Relaxed structures from a DFT study of these cases:
- an O vacancy with added 2 H near the interface of HfO2 on Ge(001)
- an O vacancy near the interface of HfO2 on Ge(001)

They can include metastable forms and reference structures, such as a clean host or a free molecule. Learned potentials proposed many of the starting structures, and made any amorphous part.

A periodic cell (Ge88H6Hf37O85, charge +4), relaxed in r2SCAN:
216
Lattice="11.3521 0 0 0 11.3521 0 -0.0988 -0.4446 27.7928" pbc="T T T"
Ge 10.973 8.851 0.432
Ge 0.347 2.516 0.47
Ge 2.605 0.097 0.604
Ge 3.254 5.048 0.624
Ge 8.061 5.554 0.588
Ge 5.78 7.992 0.554
Ge 8.641 0.064 0.699
Ge 5.062 3.278 0.668
Ge 9.736 7.082 1.678
Ge 6.992 9.851 1.724
Ge 4.132 1.43 1.939
Ge 1.419 4.156 1.938
Ge 1.22 9.944 1.94
Ge 10.023 1.485 2.033
Ge 4.106 6.93 1.953
Ge 6.845 4.132 2.09
Ge 11.215 5.653 3.136
Ge 8.399 8.473 3.24
Ge 5.578 11.27 3.202
Ge 2.677 8.455 3.254
Ge 2.716 2.742 3.445
Ge 8.431 2.792 3.365
Ge 11.272 -0.035 3.47
Ge 5.542 5.65 3.477
Ge 6.999 1.297 4.688
Ge 9.844 4.279 4.699
Ge 1.271 7.011 4.654
Ge 9.79 9.85 4.741
Ge 4.143 9.885 4.66
Ge 4.134 4.186 4.821
Ge 7.004 7.106 4.752
Ge 1.325 1.373 4.865
Ge 8.383 -0.076 6.148
Ge 5.603 2.742 6.128
Ge 2.674 5.624 6.137
Ge 8.424 5.679 6.134
Ge 11.233 8.421 6.105
Ge 5.555 8.503 6.134
Ge 2.771 -0.068 6.164
Ge 11.228 2.836 6.17
Ge 9.802 1.363 7.541
Ge 7.018 4.204 7.51
Ge 4.117 7.064 7.513
Ge 1.299 9.858 7.499
Ge 4.191 1.355 7.569
Ge 1.311 4.219 7.601
Ge 9.842 7.04 7.582
Ge 6.988 9.878 7.584
Ge 11.227 -0.087 8.921
Ge 5.546 5.617 8.886
Ge 2.696 8.486 8.937
Ge 5.58 -0.048 9.008
Ge 2.757 2.771 8.976
Ge 8.421 2.814 8.963
Ge 11.24 5.621 9.009
Ge 8.452 8.498 8.993
Ge 1.335 1.283 10.313
Ge 6.995 7.016 10.267
Ge 7.03 1.369 10.364
Ge 9.886 4.147 10.429
Ge 4.173 4.222 10.373
Ge 1.256 7.132 10.361
Ge 4.13 9.876 10.367
Ge 9.87 9.899 10.463
Ge 8.403 5.634 11.702
Ge 2.681 5.696 11.683
Ge 5.577 8.427 11.683
Ge 8.492 0.072 11.845
Ge 11.27 2.563 11.815
Ge 5.598 2.791 11.806
Ge 2.625 -0.107 11.851
Ge -0.033 8.521 11.952
Ge 1.144 4.326 13.015
Ge 6.936 9.976 13.011
Ge 4.105 1.365 13.095
Ge 4.115 7.043 13.109
Ge 7.192 4.072 13.158
Ge 9.811 7.013 13.182
Ge 9.994 1.22 13.482
Ge 1.256 10.004 13.523
Ge 5.77 5.662 14.235
Ge 8.127 8.359 14.377
Ge 5.416 -0.112 14.451
Ge 10.658 5.135 14.464
Ge 9.071 3.214 14.557
Ge 3.107 8.72 14.59
O 6.771 7.15 14.68
Ge 2.728 4.133 14.887
Ge 0.305 0.365 15.241
O 4.37 9.976 15.259
H 6.253 0.575 15.541
O 3.863 3.087 15.648
H 11.275 5.404 15.827
O 5.636 5.316 15.996
O 8.138 8.649 16.149
O 2.765 5.329 16.158
O 2.897 8.147 16.241
O 8.799 2.899 16.287
H 2.247 10.683 16.258
O 8.579 5.771 16.694
O 10.932 10.782 16.652
Hf 6.818 6.94 16.793
H 2.722 2.802 16.88
O 0.178 7.799 17.074
O 2.267 10.44 17.198
O 6.031 2.938 17.391
O 5.228 7.867 17.435
O 4.404 0.595 17.536
Hf 4.476 4.326 17.541
Hf 1.949 6.803 17.499
Hf 4.385 9.598 17.478
Hf 7.803 4.046 17.606
O 6.285 10.314 17.577
O 8.399 0.381 17.75
O 2.675 2.95 17.862
Hf 8.22 9.706 17.947
Hf 6.385 1.043 18.032
O 0.466 5.453 17.973
Hf 0.346 9.597 18.105
Hf 10.016 6.718 18.218
O 6.186 5.417 18.348
Hf 2.624 0.806 18.426
O 7.806 7.625 18.498
O 0.64 1.553 18.632
O 3.342 5.688 18.617
O 9.927 8.821 18.639
Hf 9.855 1.48 18.75
O 10.424 3.492 18.916
O 1.907 8.232 18.962
O 8.079 2.601 19.061
Hf 1.005 3.776 19.071
O 8.605 5.23 19.088
O 4.175 9.846 19.499
O 1.494 10.625 19.586
O 10.396 -0.297 19.675
O 4.472 3.646 19.78
O 5.901 0.834 19.913
O 7.679 10.109 19.909
Hf 6.96 6.439 19.963
O 10.495 6.676 20.093
O 3.137 1.109 20.212
Hf 9.189 3.957 20.599
O 1.546 5.073 20.56
O 6.066 8.127 20.571
Hf 3.546 5.354 20.681
O 10.017 1.861 20.844
O 1.186 2.692 20.848
Hf 2.515 9.097 20.777
Hf 5.797 10.213 20.81
Hf 0.7 0.743 20.892
Hf 4.699 2.077 21.083
Hf 9.203 10.242 21.204
O 3.393 7.287 21.267
O 8.024 5.511 21.399
O 5.497 5.751 21.432
O 10.623 4.571 21.816
Hf 10.852 6.765 22.029
O 9.363 8.436 22.022
O 0.822 8.454 21.999
O 4.125 9.538 22.065
O 1.896 10.886 22.111
O 8.144 3.106 22.181
O 10.744 -0.203 22.323
O 8.159 0.164 22.31
O 5.416 0.329 22.33
O 3.174 4.383 22.444
Hf 5.138 7.694 22.413
Hf 1.137 3.976 22.469
O 3.357 1.814 22.597
O 5.462 3.214 22.631
O 6.711 9.277 22.724
Hf 6.842 4.609 22.808
Hf 9.538 1.788 22.915
O 0.232 2.147 23.274
O 0.919 5.9 23.318
Hf 3.577 -0.063 23.399
O 6.731 6.703 23.456
Hf 0.561 9.864 23.502
O 9.535 6.394 23.566
Hf 8.306 8.108 23.834
Hf 6.74 -0.178 23.94
Hf 3.866 3.232 24.054
O 4.572 7.538 24.337
O 2.351 9.918 24.386
O 9.418 3.257 24.531
O 1.84 3.719 24.525
O 10.268 9.066 24.478
O 8.827 0.826 24.596
O 4.943 10.453 24.678
O 7.274 4.509 24.79
O 6.411 1.666 24.855
O 4.744 4.806 24.927
O 0.078 -0.002 25.024
O 2.997 1.407 24.969
O 7.861 9.782 25.012
Hf 1.034 1.817 25.195
Hf 9.287 5.295 25.244
Hf 1.493 5.766 25.349
Hf 5.966 6.309 25.406
O 8.067 6.94 25.595
Hf 3.622 8.89 25.628
Hf 9.612 10.614 25.65
Hf 7.994 2.429 25.723
O 2.138 7.567 25.718
O 11.04 5.679 26.039
O 11.174 2.561 26.629
O 5.15 7.835 26.691
O 2.541 4.91 26.835
H 0.127 8.033 26.88
O 8.39 0.629 27.007
O 8.52 4.11 27.008
H 5.489 2.45 27.058
O 3.325 9.987 27.263
O 1.44 0.866 27.545
O 6.566 6.057 27.644
O 9.759 9.816 27.603

A periodic cell (Ge88H6Hf37O85, charge +4), relaxed in r2SCAN:
216
Lattice="11.3521 0 0 0 11.3521 0 -0.0988 -0.4446 27.7928" pbc="T T T"
Ge 10.975 8.868 0.431
Ge 0.381 2.519 0.48
Ge 2.623 0.094 0.613
Ge 3.3 5.06 0.588
Ge 8.067 5.567 0.602
Ge 5.783 7.995 0.551
Ge 8.638 0.078 0.724
Ge 5.101 3.285 0.679
Ge 9.75 7.094 1.68
Ge 7.004 9.849 1.731
Ge 4.159 1.431 1.934
Ge 1.456 4.176 1.914
Ge 1.233 9.947 1.943
Ge 10.046 1.493 2.035
Ge 4.122 6.931 1.959
Ge 6.87 4.143 2.111
Ge 11.242 5.66 3.125
Ge 8.419 8.479 3.246
Ge 5.599 11.271 3.205
Ge 2.695 8.458 3.255
Ge 2.75 2.762 3.432
Ge 8.46 2.798 3.373
Ge 11.296 -0.026 3.472
Ge 5.561 5.659 3.488
Ge 7.027 1.296 4.686
Ge 9.879 4.285 4.698
Ge 1.294 7.011 4.653
Ge 4.167 9.885 4.661
Ge 9.817 9.856 4.74
Ge 4.161 4.188 4.827
Ge 7.03 7.109 4.758
Ge 1.359 1.385 4.855
Ge 8.413 -0.074 6.148
Ge 5.634 2.742 6.127
Ge 2.7 5.625 6.138
Ge 8.457 5.681 6.134
Ge 11.258 8.423 6.101
Ge 5.582 8.505 6.139
Ge 2.801 -0.063 6.16
Ge 11.262 2.84 6.17
Ge 9.836 1.363 7.537
Ge 7.054 4.198 7.507
Ge 4.149 7.056 7.514
Ge 1.333 9.854 7.491
Ge 4.226 1.353 7.567
Ge 1.341 4.223 7.604
Ge 9.873 7.044 7.581
Ge 7.025 9.876 7.582
Ge 11.261 -0.093 8.911
Ge 5.584 5.608 8.885
Ge 2.725 8.476 8.934
Ge 5.625 -0.047 9.001
Ge 2.793 2.773 8.971
Ge 8.457 2.812 8.965
Ge 11.268 5.626 9.011
Ge 8.484 8.494 8.998
Ge 1.364 1.286 10.294
Ge 7.034 7.001 10.271
Ge 4.179 9.862 10.338
Ge 7.079 1.357 10.368
Ge 4.213 4.211 10.373
Ge 9.916 4.156 10.432
Ge 1.285 7.126 10.373
Ge 9.91 9.896 10.46
Ge 8.435 5.63 11.73
Ge 2.723 5.686 11.686
Ge 5.606 8.408 11.674
Ge 2.679 -0.117 11.796
Ge 11.298 2.563 11.8
Ge 5.642 2.777 11.809
Ge 8.559 0.078 11.855
Ge -0.002 8.521 11.966
Ge 1.206 4.288 13.009
Ge 7.003 9.942 12.972
Ge 4.154 1.32 13.063
Ge 4.136 7.043 13.113
Ge 7.223 4.054 13.182
Ge 9.859 6.999 13.217
Ge 10.083 1.208 13.497
Ge 1.338 10.019 13.48
Ge 5.771 5.639 14.241
Ge 5.478 -0.172 14.407
Ge 8.132 8.33 14.396
Ge 10.723 5.094 14.467
Ge 9.115 3.189 14.567
Ge 3.134 8.734 14.593
O 6.792 7.109 14.69
Ge 2.829 3.976 14.874
Ge 0.528 0.393 15.178
O 4.458 9.915 15.245
H 6.275 0.538 15.515
O 3.984 3.006 15.719
H -0.044 5.351 15.845
O 5.589 5.34 16.009
O 2.755 5.189 16.146
O 2.903 8.092 16.219
O 8.035 8.672 16.158
O 8.841 2.918 16.306
O 11.106 10.793 16.506
H 4.25 1.473 16.631
O 8.59 5.801 16.729
Hf 6.786 6.926 16.809
H 2.158 2.968 16.99
O 0.213 7.704 16.973
O 6.123 2.971 17.346
O 2.384 10.445 17.251
O 4.355 0.931 17.446
Hf 4.472 4.26 17.543
Hf 1.979 6.7 17.455
O 5.231 7.884 17.471
Hf 4.319 9.583 17.455
Hf 7.885 4.075 17.64
O 6.185 10.446 17.617
O 8.427 0.354 17.74
O 2.495 3.006 17.897
Hf 0.523 9.514 17.855
O 0.44 5.445 18.018
Hf 8.146 9.677 17.974
Hf 6.504 1.127 18.093
Hf 10.016 6.79 18.218
Hf 2.424 0.748 18.381
O 6.215 5.4 18.355
O 9.975 8.942 18.415
O 7.822 7.631 18.532
O 3.404 5.703 18.586
O 0.531 1.527 18.656
Hf 9.788 1.455 18.821
O 10.292 3.479 18.909
O 1.955 8.167 18.898
O 7.981 2.536 19.099
Hf 0.876 3.772 19.14
O 8.62 5.265 19.162
O 4.125 9.872 19.487
O 1.318 10.559 19.589
O 4.429 3.607 19.697
O 10.237 -0.223 19.846
O 5.82 0.825 19.892
O 7.63 10.108 19.926
Hf 6.942 6.428 19.987
O 3.046 1.049 20.149
O 10.504 6.85 20.083
O 1.529 5.08 20.552
Hf 3.526 5.353 20.64
O 6.022 8.115 20.572
Hf 9.12 3.945 20.678
Hf 2.458 9.076 20.732
Hf 5.731 10.205 20.795
Hf 0.613 0.707 20.931
O 9.98 1.946 20.93
O 1.137 2.667 20.87
Hf 4.591 2.044 21.022
O 3.346 7.271 21.256
Hf 9.093 10.269 21.297
O 5.441 5.745 21.443
O 7.939 5.486 21.458
O 10.617 4.634 21.744
Hf 10.837 6.799 22.031
O 0.813 8.448 22.038
O 4.064 9.515 22.05
O 9.347 8.441 22.066
O 1.835 10.873 22.115
O 8.085 0.245 22.342
O 5.349 0.313 22.311
O 8.117 3.137 22.299
O 10.675 -0.193 22.405
O 3.154 4.321 22.373
Hf 5.09 7.688 22.408
O 5.432 3.143 22.539
Hf 1.125 3.981 22.471
O 3.283 1.785 22.569
O 6.702 9.308 22.696
Hf 6.73 4.592 22.873
Hf 9.516 1.81 22.983
O 0.213 2.178 23.304
O 0.907 5.89 23.324
Hf 3.529 -0.084 23.381
O 6.715 6.729 23.465
Hf 0.523 9.857 23.532
O 9.541 6.399 23.592
Hf 6.691 -0.157 23.941
Hf 8.289 8.107 23.854
Hf 3.869 3.187 23.996
O 4.55 7.546 24.342
O 2.311 9.931 24.413
O 1.871 3.724 24.512
O 10.242 9.069 24.523
O 8.758 0.842 24.636
O 9.432 3.253 24.6
O 4.862 4.818 24.637
O 4.904 10.444 24.666
O 6.349 1.703 24.846
O 7.297 4.503 24.841
O 3 1.396 24.954
O 7.824 9.796 25.004
O 0.037 0.023 25.053
Hf 1.04 1.819 25.202
Hf 9.299 5.29 25.263
Hf 1.502 5.766 25.341
Hf 5.974 6.322 25.401
O 8.048 6.939 25.608
Hf 3.606 8.896 25.63
Hf 7.939 2.457 25.744
O 2.111 7.577 25.711
Hf 9.57 10.631 25.67
O 11.064 5.657 26.063
O 11.244 2.609 26.647
O 5.14 7.828 26.689
O 2.719 4.946 26.75
H 0.121 8.053 26.875
O 8.355 0.642 27.037
O 8.536 4.112 27.041
H 5.548 2.478 27.065
O 3.344 9.976 27.28
O 1.458 0.857 27.55
O 6.559 6.049 27.645
O 9.748 9.829 27.614

A periodic cell (Ge88H6Hf37O85, charge +4), relaxed in r2SCAN:
216
Lattice="11.3521 0 0 0 11.3521 0 -0.0988 -0.4446 27.7928" pbc="T T T"
Ge 10.988 8.866 0.424
Ge 0.4 2.507 0.47
Ge 5.798 7.985 0.534
Ge 2.64 0.083 0.613
Ge 3.313 5.052 0.574
Ge 8.081 5.558 0.588
Ge 8.657 0.071 0.701
Ge 5.117 3.273 0.683
Ge 9.767 7.085 1.681
Ge 7.027 9.836 1.728
Ge 4.179 1.416 1.943
Ge 1.475 4.162 1.915
Ge 1.251 9.936 1.945
Ge 10.064 1.48 2.029
Ge 4.144 6.919 1.955
Ge 6.892 4.133 2.108
Ge 11.264 5.651 3.134
Ge 5.625 11.257 3.215
Ge 2.718 8.446 3.259
Ge 8.439 8.467 3.257
Ge 2.77 2.749 3.445
Ge 8.482 2.788 3.375
Ge 11.314 -0.038 3.478
Ge 5.586 5.649 3.491
Ge 7.053 1.287 4.7
Ge 9.898 4.272 4.711
Ge 1.32 7.004 4.666
Ge 4.19 9.871 4.677
Ge 4.183 4.182 4.84
Ge 7.051 7.097 4.777
Ge 9.839 9.847 4.759
Ge 1.381 1.363 4.875
Ge 5.655 2.728 6.14
Ge 11.291 8.415 6.121
Ge 2.824 -0.088 6.19
Ge 8.44 -0.08 6.17
Ge 11.286 2.827 6.183
Ge 2.732 5.628 6.157
Ge 8.477 5.662 6.158
Ge 5.604 8.492 6.159
Ge 7.065 4.181 7.537
Ge 1.363 9.826 7.549
Ge 4.247 1.344 7.595
Ge 9.863 1.363 7.571
Ge 1.37 4.215 7.614
Ge 9.904 7.035 7.6
Ge 4.166 7.06 7.56
Ge 7.035 9.879 7.603
Ge 11.31 -0.087 8.946
Ge 5.59 5.588 8.915
Ge 5.641 -0.059 9.03
Ge 2.817 2.775 8.99
Ge 8.481 2.803 8.998
Ge 11.305 5.608 9.03
Ge 2.76 8.454 9.027
Ge 8.503 8.484 8.992
Ge 7.044 7.003 10.267
Ge 1.384 1.325 10.355
Ge 7.073 1.371 10.406
Ge 4.211 4.204 10.433
Ge 4.178 9.91 10.432
Ge 9.936 4.168 10.459
Ge 1.333 7.035 10.463
Ge 9.937 9.888 10.452
Ge 8.466 5.664 11.723
Ge 5.616 8.38 11.669
Ge 8.552 0.03 11.829
Ge 5.685 2.81 11.835
Ge 2.725 -0.012 11.894
Ge -0.015 2.611 11.86
Ge 2.734 5.572 11.868
Ge -0.004 8.48 11.938
Ge 7.049 9.874 12.967
Ge 4.2 7.011 13.148
Ge 7.248 4.111 13.173
Ge 9.87 7.013 13.245
Ge 4.285 1.379 13.27
Ge 1.203 4.199 13.284
Ge 9.961 1.28 13.441
Ge 1.394 9.924 13.404
Ge 5.843 5.668 14.302
Ge 8.199 8.349 14.423
Ge 5.604 11.087 14.432
Ge 10.692 5.14 14.512
Ge 9.089 3.253 14.597
Ge 3.183 8.712 14.559
O 6.827 7.171 14.717
Ge 0.149 0.025 14.947
O 3.774 2.343 14.978
O 4.458 9.91 15.233
H 1.153 1.145 15.388
H 6.432 0.412 15.538
Ge 2.375 3.575 15.55
H 4.116 1.802 15.744
H 11.213 5.411 15.908
O 3.134 5.083 16.13
O 5.83 5.279 16.063
O 2.814 8.1 16.152
O 8.098 8.727 16.179
O 8.786 2.941 16.32
O 10.93 10.625 16.439
O 8.598 5.843 16.736
Hf 6.813 7.045 16.837
O 0.205 7.662 16.993
O 2.301 10.479 17.218
O 4.398 0.751 17.298
O 2.443 2.97 17.345
O 5.972 2.979 17.321
Hf 2.014 6.712 17.423
O 5.145 7.893 17.351
Hf 4.3 9.654 17.46
Hf 7.767 4.128 17.581
O 6.228 10.348 17.646
O 8.362 0.43 17.679
Hf 4.534 4.44 17.663
O 0.552 5.369 17.893
Hf 0.532 9.484 17.874
Hf 6.368 1.078 17.986
Hf 8.26 9.766 17.994
Hf 2.524 0.917 18.055
Hf 10.018 6.756 18.205
O 6.166 5.484 18.423
O 7.817 7.68 18.54
O 10.007 8.869 18.49
O 0.53 1.503 18.554
O 3.392 5.792 18.639
Hf 9.744 1.537 18.768
O 1.984 8.145 18.843
O 10.376 3.534 18.926
O 7.972 2.645 19.034
Hf 0.961 3.7 19.011
O 8.573 5.26 19.119
O 4.118 9.836 19.495
O 4.293 3.611 19.635
O 1.197 10.387 19.633
O 10.147 -0.193 19.709
O 5.792 0.831 19.836
O 2.964 1.066 19.918
O 7.633 10.118 19.917
Hf 6.974 6.472 20.024
O 10.519 6.713 20.071
O 1.508 5.02 20.485
Hf 9.136 3.978 20.64
O 6.009 8.127 20.569
Hf 3.476 5.377 20.678
Hf 2.455 9.081 20.72
Hf 0.651 0.664 20.773
O 1.13 2.635 20.805
Hf 5.734 10.203 20.766
Hf 4.519 2.015 20.943
O 9.947 1.955 20.866
O 3.313 7.267 21.299
Hf 9.122 10.273 21.251
O 5.44 5.746 21.418
O 7.961 5.501 21.468
O 10.595 4.604 21.809
Hf 10.846 6.776 22.027
O 0.801 8.432 22.032
O 9.328 8.428 22.005
O 4.07 9.51 22.042
O 1.865 10.868 22.048
O 10.717 -0.18 22.294
O 8.107 0.225 22.322
O 5.34 0.317 22.265
O 8.108 3.138 22.253
O 5.407 3.132 22.422
Hf 1.097 3.934 22.422
O 3.131 4.307 22.355
Hf 5.083 7.693 22.409
O 3.247 1.756 22.483
O 6.692 9.307 22.688
Hf 6.712 4.572 22.839
Hf 9.516 1.819 22.925
O 0.197 2.189 23.303
O 0.932 5.87 23.289
Hf 3.532 -0.1 23.351
O 6.716 6.728 23.44
Hf 0.527 9.877 23.475
O 9.558 6.428 23.589
Hf 8.289 8.118 23.821
Hf 6.694 -0.162 23.909
Hf 3.874 3.166 23.929
O 4.547 7.525 24.336
O 2.314 9.911 24.369
O 1.888 3.706 24.485
O 10.236 9.097 24.458
O 8.776 0.854 24.602
O 9.427 3.264 24.567
O 4.887 4.79 24.551
O 4.911 10.44 24.64
O 6.355 1.715 24.791
O 7.299 4.503 24.812
O 3.009 1.382 24.891
O 0.047 0.024 25.01
O 7.829 9.805 24.982
Hf 1.047 1.823 25.172
Hf 9.304 5.29 25.236
Hf 1.518 5.748 25.306
Hf 5.985 6.307 25.373
O 8.04 6.941 25.579
Hf 3.603 8.885 25.614
Hf 9.579 10.642 25.637
Hf 7.945 2.462 25.705
O 2.119 7.561 25.698
O 11.079 5.636 26.025
O -0.095 2.588 26.635
O 2.742 4.936 26.731
O 5.147 7.815 26.673
H 0.143 8.038 26.874
O 8.367 0.636 27.013
O 8.542 4.112 27.015
H 5.566 2.459 27.07
O 3.344 9.972 27.259
O 1.481 0.847 27.548
O 6.573 6.038 27.63
O 9.769 9.827 27.587

A periodic cell (Ge88H6Hf37O85, charge +4), relaxed in r2SCAN:
216
Lattice="11.3521 0 0 0 11.3521 0 -0.0988 -0.4446 27.7928" pbc="T T T"
Ge 10.987 8.863 0.414
Ge 0.425 2.496 0.471
Ge 5.798 7.98 0.532
Ge 2.645 0.057 0.625
Ge 3.321 5.046 0.554
Ge 8.082 5.553 0.591
Ge 8.655 0.07 0.71
Ge 5.121 3.264 0.674
Ge 9.768 7.081 1.671
Ge 7.026 9.831 1.724
Ge 4.182 1.408 1.935
Ge 1.488 4.158 1.91
Ge 4.141 6.911 1.947
Ge 1.248 9.918 1.947
Ge 10.07 1.48 2.024
Ge 6.892 4.124 2.105
Ge 11.265 5.643 3.12
Ge 8.44 8.461 3.245
Ge 5.624 11.251 3.208
Ge 2.713 8.432 3.256
Ge 2.78 2.742 3.435
Ge 8.484 2.78 3.369
Ge 11.316 -0.042 3.47
Ge 5.582 5.64 3.482
Ge 7.053 1.279 4.689
Ge 9.901 4.266 4.7
Ge 1.316 6.989 4.659
Ge 9.842 9.836 4.742
Ge 4.188 9.861 4.665
Ge 4.19 4.17 4.831
Ge 7.055 7.086 4.761
Ge 1.387 1.355 4.862
Ge 5.663 2.726 6.135
Ge 2.724 5.604 6.142
Ge 8.479 5.658 6.149
Ge 11.282 8.404 6.112
Ge 5.601 8.479 6.143
Ge 2.825 -0.097 6.184
Ge 8.439 -0.091 6.151
Ge 11.291 2.82 6.17
Ge 9.866 1.346 7.54
Ge 7.076 4.179 7.532
Ge 4.173 7.027 7.525
Ge 1.358 9.81 7.53
Ge 4.253 1.339 7.576
Ge 1.368 4.201 7.609
Ge 9.906 7.019 7.598
Ge 7.051 9.854 7.578
Ge 11.29 -0.1 8.927
Ge 5.595 5.587 8.915
Ge 5.657 -0.066 9
Ge 2.824 2.765 8.987
Ge 8.5 2.799 8.982
Ge 11.3 5.592 9.033
Ge 2.748 8.41 8.981
Ge 8.498 8.467 9.001
Ge 1.386 1.293 10.312
Ge 7.055 6.981 10.288
Ge 4.213 9.837 10.325
Ge 7.115 1.343 10.364
Ge 4.23 4.192 10.424
Ge 9.953 4.139 10.469
Ge 1.343 7.006 10.454
Ge 9.938 9.867 10.45
Ge 5.617 8.394 11.681
Ge 2.745 -0.1 11.77
Ge 8.552 0.019 11.844
Ge 5.687 2.756 11.813
Ge 8.456 5.617 11.753
Ge 0.017 2.589 11.861
Ge 2.746 5.564 11.87
Ge 0.003 8.456 11.932
Ge 6.982 9.941 12.991
Ge 4.197 1.323 13.068
Ge 4.181 7.041 13.148
Ge 7.225 4.058 13.207
Ge 9.864 7.007 13.237
Ge 1.273 4.146 13.308
Ge 9.984 1.278 13.436
Ge 1.424 9.911 13.357
Ge 5.811 5.675 14.262
Ge 8.161 8.374 14.415
Ge 5.487 -0.154 14.454
Ge 10.72 5.13 14.504
Ge 9.113 3.24 14.622
Ge 3.189 8.744 14.601
O 6.858 7.132 14.687
Ge 0.228 0.055 14.896
H 1.273 1.163 15.272
O 4.437 9.962 15.271
H 6.344 0.54 15.519
Ge 2.408 3.698 15.595
O 4.145 3.112 15.67
H 11.231 5.39 15.912
O 5.689 5.396 16.018
H 4.27 2.207 16.064
O 2.921 5.301 16.13
O 2.826 8.209 16.22
O 8.036 8.739 16.164
O 8.914 2.926 16.353
O 11.032 10.682 16.394
O 8.619 5.85 16.743
Hf 6.82 7.008 16.827
O 0.225 7.725 17.001
O 6.191 3.063 17.328
O 2.332 10.586 17.3
O 4.393 1.05 17.359
O 2.173 3.087 17.367
Hf 2.003 6.725 17.436
O 5.193 7.914 17.399
Hf 4.583 4.408 17.541
Hf 4.263 9.611 17.533
O 6.139 10.443 17.63
O 8.337 0.43 17.702
Hf 7.947 4.119 17.668
Hf 0.56 9.54 17.875
Hf 6.365 1.154 18.048
O 0.464 5.47 17.969
Hf 8.159 9.761 17.993
Hf 2.519 1.047 18.052
Hf 10.035 6.85 18.228
O 6.245 5.458 18.377
O 9.973 8.983 18.382
O 7.814 7.69 18.545
O 0.486 1.469 18.61
O 3.464 5.78 18.578
Hf 9.722 1.502 18.795
O 10.272 3.523 18.847
O 2.084 8.212 18.817
Hf 0.862 3.743 19
O 7.966 2.619 19.152
O 8.654 5.338 19.197
O 4.312 3.565 19.56
O 4.135 9.843 19.555
O 1.106 10.316 19.718
O 10.119 -0.18 19.78
O 5.771 0.834 19.888
O 2.906 1.029 19.934
O 7.606 10.119 19.931
Hf 6.967 6.461 20.02
O 10.586 6.929 20.072
O 1.526 5.054 20.445
Hf 3.495 5.364 20.598
O 6.021 8.117 20.604
Hf 9.105 3.95 20.679
Hf 2.448 9.075 20.738
Hf 0.645 0.674 20.786
O 1.125 2.67 20.773
Hf 5.734 10.207 20.826
Hf 4.474 2.024 20.924
O 9.98 1.983 20.906
O 3.309 7.244 21.277
Hf 9.095 10.275 21.279
O 5.428 5.727 21.403
O 7.922 5.472 21.484
O 10.617 4.673 21.711
Hf 10.847 6.816 22.031
O 9.326 8.436 22.045
O 0.825 8.433 22.098
O 4.054 9.486 22.087
O 1.854 10.878 22.086
O 10.695 -0.173 22.332
O 8.083 0.239 22.331
O 5.321 0.309 22.31
O 8.124 3.136 22.322
O 3.143 4.273 22.287
O 5.41 3.103 22.397
Hf 1.11 3.966 22.384
Hf 5.056 7.661 22.405
O 3.227 1.746 22.488
O 6.699 9.316 22.711
Hf 6.683 4.556 22.856
Hf 9.527 1.798 22.951
O 0.206 2.224 23.278
O 0.931 5.875 23.286
Hf 3.519 -0.102 23.371
O 6.709 6.723 23.446
Hf 0.522 9.892 23.501
O 9.552 6.42 23.595
Hf 8.277 8.118 23.839
Hf 6.68 -0.156 23.933
Hf 3.872 3.158 23.901
O 4.54 7.515 24.346
O 2.295 9.937 24.425
O 1.906 3.729 24.456
O 4.913 4.79 24.479
O 10.233 9.104 24.492
O 8.727 0.851 24.618
O 9.452 3.247 24.603
O 4.9 10.435 24.673
O 6.319 1.73 24.806
O 7.305 4.486 24.834
O 3.002 1.399 24.9
O 0.015 0.071 25.017
O 7.818 9.8 25.007
Hf 1.045 1.855 25.145
Hf 9.31 5.284 25.235
Hf 1.518 5.753 25.295
Hf 5.985 6.301 25.371
O 8.031 6.929 25.59
Hf 3.606 8.886 25.619
Hf 9.563 10.65 25.649
Hf 7.921 2.477 25.705
O 2.115 7.56 25.703
O 11.084 5.637 26.028
O -0.031 2.625 26.649
O 2.777 4.936 26.706
O 5.153 7.806 26.673
H 0.144 8.041 26.863
O 8.357 0.639 27.032
O 8.55 4.106 27.03
H 5.569 2.45 27.062
O 3.368 9.934 27.298
O 1.475 0.809 27.569
O 6.568 6.027 27.642
O 9.766 9.825 27.597
